Calculated properties

With r2SCAN meta-GGA, we obtain for Si4C3Ge (Cm) (+3.6% [100]/[010] shear strain) a density of states within about 0.2 eV of the Fermi level of 0.124 states/eV per atom.

Calculations on Ge3Sn (R3m) with r2SCAN meta-GGA yield a density of states within about 0.2 eV of the Fermi level of 0.035 states/eV per atom.

Calculations on LaHg intermetallic (Pm-3m) (using the LaZn cell parameters) with GGA-PBEsol yield a density of states within about 0.2 eV of the Fermi level of 1.171 states/eV per atom and a mean Fermi velocity of 4.366 10⁵ m/s.

With vdW-DF2, we obtain for FeNbS4 (P-6m2) (+1.5% biaxial strain in the (0001) plane) a density of states within about 0.2 eV of the Fermi level of 0.723 states/eV per atom, a spin polarisation near the Fermi level of -21.88 % and a largest spin moment on one atom of 1.682 μB.

With vdW-DF-C09, we obtain for Pb2NbSnS6 (lead niobium tin sulfide) (P4/mmm) a density of states within about 0.2 eV of the Fermi level of 0.205 states/eV per atom.

Calculations on La2Co2O3Se2 (I4/mmm) (NM calculation) with GGA-PBEsol (remark: doubtful) yield a density of states within about 0.2 eV of the Fermi level of 0.568 states/eV per atom and an energy relative to the ferromagnetic start of -26.77 meV per Co atom.

Calculations on ZrVS2Se2 (Pm) (uniaxial strain ε = +2% along [001]) with DFT-LDA yield a density of states within about 0.2 eV of the Fermi level of 0.598 states/eV per atom, a spin polarisation near the Fermi level of 51.65 % and a largest spin moment on one atom of 0.843 μB.

With GGA-PBEsol, we obtain for L11 NiCu (uniaxial strain ε = +3% along [0001]) (remark: doubtful) a density of states within about 0.2 eV of the Fermi level of 0.835 states/eV per atom and a spin polarisation near the Fermi level of -17.27 %.

Calculations on NbVN2 (P3m1) (+0.5% biaxial strain in the (0001) plane) with WC yield a density of states within about 0.2 eV of the Fermi level of 0.399 states/eV per atom.

With revPBE, we obtain for CaCdPb intermetallic (P-62m) a density of states within about 0.2 eV of the Fermi level of 0.177 states/eV per atom.

When unstrained AuCd (bcc, Pm-3m) is measured, the C12 is 82.9 GPa (single crystal, ordered). When unstrained AuCd (bcc, ordered, Pm-3m) is measured, the C11 is 90.3 GPa (single crystal) and the C44 is 43.9 GPa (single crystal). With GGA-PBEsol, we obtain for AuCd (Pm-3m) (on the lattice of AuZn) a density of states within about 0.2 eV of the Fermi level of 0.224 states/eV per atom, a mean Fermi velocity of 15.51 10⁵ m/s, an elastic constant C11 of 294.8 GPa, an elastic constant C12 of 301.8 GPa and an elastic constant C44 of 131.6 GPa.

Calculations on TiOHCl (Pmm2) (+1.6% biaxial strain in the (001) plane, other dimensions held) with GGA-PBEsol yield a density of states within about 0.2 eV of the Fermi level of 0.401 states/eV per atom, a mean Fermi velocity of 2.282 10⁵ m/s, a spin polarisation near the Fermi level of -4.76 %, a largest spin moment on one atom of 0.927 μB, an energy relative to the unstrained cell of 2.765 meV/atom and a mean in-plane stress, positive in tension of 2.608 GPa.

Calculations on ordered Si0.5Ge0.25Sn0.25 (R3m) (+4.5% [11-20]/[0001] shear strain) with SCAN yield a density of states within about 0.2 eV of the Fermi level of 0.041 states/eV per atom.

Calculations on HfSi4CGe4 (R3m) (under 5 GPa) with r2SCAN meta-GGA yield a density of states within about 0.2 eV of the Fermi level of 0.439 states/eV per atom.

Calculations on TiFeCoPt intermetallic (P4mm) with WC yield a density of states within about 0.2 eV of the Fermi level of 0.916 states/eV per atom, a mean Fermi velocity of 2.105 10⁵ m/s, a spin polarisation near the Fermi level of -67.49 % and a largest spin moment on one atom of 2.157 μB.

With AM05, we obtain for VPbS2 (P63/mmc) (on the lattice of TaPbS2) (remark: doubtful) a density of states within about 0.2 eV of the Fermi level of 0.455 states/eV per atom.

Calculations on Rh3Co7 intermetallic (P3m1) ((0001)-plane biaxial strain: -2%) with GGA-PBEsol yield a density of states within about 0.2 eV of the Fermi level of 1.047 states/eV per atom, a spin polarisation near the Fermi level of -21.78 %, a largest spin moment on one atom of 1.710 μB and a mean in-plane stress, positive in tension of -12.13 GPa.

Calculations on Zr2TiPdSi4 (zirconium titanium palladium silicide) (Pm) (+2.4% (010) biaxial strain, out-of-plane dimension fixed) with SCAN yield a density of states within about 0.2 eV of the Fermi level of 0.510 states/eV per atom.

Calculations on V2STe2 (P-6m2) (+5.4% [1-100]/[11-20] shear strain) with GGA-PBEsol (remark: doubtful: the average over energy may be far from the value at the Fermi level itself, and can even change the other way) yield a density of states within about 0.2 eV of the Fermi level of 0.496 states/eV per atom.

With GGA-PBEsol, we obtain for BaAg2Pb (R-3m) (-3% uniaxial strain along [0001]) a density of states within about 0.2 eV of the Fermi level of 0.305 states/eV per atom, a mean Fermi velocity of 6.752 10⁵ m/s and a uniaxial stress, positive in tension of -1.098 GPa.

With LAK, we obtain for CoNiGeSi (Pmm2) (-2% biaxial strain in the (100) plane) (remark: doubtful: the average over energy may be far from the value at the Fermi level itself, and can even change the other way) a density of states within about 0.2 eV of the Fermi level of 0.546 states/eV per atom.

With DFT-LDA, we obtain for TaWAs2 (tantalum tungsten arsenide) (Pmm2) (-1.5% [001] uniaxial strain, lateral dimensions fixed) a density of states within about 0.2 eV of the Fermi level of 0.385 states/eV per atom and a mean Fermi velocity of 4.784 10⁵ m/s.

With GGA-PBEsol, we obtain for RuCo2Si6 (ruthenium cobalt silicide) (P-3m1) (+3% [0001] uniaxial strain, lateral dimensions fixed) a density of states within about 0.2 eV of the Fermi level of 0.347 states/eV per atom, an energy relative to the unstrained cell of 9.343 meV/atom and a uniaxial stress, positive in tension of 6.657 GPa.

With r2SCAN meta-GGA, we obtain for MoRh intermetallic (R-3m) a density of states within about 0.2 eV of the Fermi level of 0.848 states/eV per atom and a mean Fermi velocity of 6.333 10⁵ m/s.

Calculations on Ag2PbSnS4 (silver lead tin sulfide) (C2/m) (uniaxial strain ε = +1.6% along [100]) with PBE+D3 yield a density of states within about 0.2 eV of the Fermi level of 0.218 states/eV per atom.

With GGA-PBEsol, we obtain for NbMo (Cmmm) a density of states within about 0.2 eV of the Fermi level of 0.641 states/eV per atom and a mean Fermi velocity of 7.476 10⁵ m/s.

Calculations on ReSTe (P6_3mc) with r2SCAN meta-GGA yield a density of states within about 0.2 eV of the Fermi level of 0.743 states/eV per atom.

With SCAN, we obtain for In6Sn intermetallic (C2/m) ((001)-plane biaxial strain: +1.5%) (remark: doubtful: the k-mesh, or the interpolation on it, may be too coarse) a density of states within about 0.2 eV of the Fermi level of 0.422 states/eV per atom.

With optB88-vdW, we obtain for ZnB4Pb (Pmmm) (remark: doubtful: it relaxed to a cell whose proportions differ from the given one's by over 8%) a density of states within about 0.2 eV of the Fermi level of 0.315 states/eV per atom.

Calculations on bct Sn (I4/mmm) (uniaxial strain ε = -3.6% along [100]) with WC+SOC yield a density of states within about 0.2 eV of the Fermi level of 0.548 states/eV per atom and a mean Fermi velocity of 14.67 10⁵ m/s.

With r2SCAN meta-GGA, we obtain for TiRh intermetallic (Pm-3m) (using the TiCo cell parameters) a density of states within about 0.2 eV of the Fermi level of 1.186 states/eV per atom and a mean Fermi velocity of 3.960 10⁵ m/s.

With GGA-PBE, we obtain for InAlPSb (R3m) (+3% biaxial strain in the (0001) plane) a density of states within about 0.2 eV of the Fermi level of 0.059 states/eV per atom, an energy relative to the unstrained cell of 14.71 meV/atom and a mean in-plane stress, positive in tension of 2.840 GPa.